Calculated properties

Formula; Case; Theory; Remark; net growth per cycle of ruthenium at a deposition temperature of 300 °C [atoms/nm²]
ruthenium thermal ALD on the Ru(0001) surface by alternating Ru(DMBD)(CO)₃ and O₂ pulses; doses: 10 Pa for 2 s then 100 Pa for 10 s, with 5 s purges, dmbd: 2,3-dimethylbutadiene; a mean-field microkinetic model on r2SCAN+rVV10//rev-vdW-DF2 (worse than guessing on published processes); "this model missed its lab check; the model has no sink for the precursor's carbon, so any that stays limits growth; no growth of Ru, with solid RuO2 favoured; that may be false, as this functional puts deposition too far uphill; a gap in growth may be false, as a full layer can jam in the model"; 0.00